First-principles data

intermetallic Sc$_3$Cu$_3$Zn$_8$ (Immm) by r²SCAN => energy width ΔE of the hyperbolic window 0.00 eV, mean interband ε″ (800–2500 nm) 48
Ba3Zr2S7 (I4/mmm) by r²SCAN+rVV10 => in-plane electron effective mass m*$_{ab}$ 0.20 m₀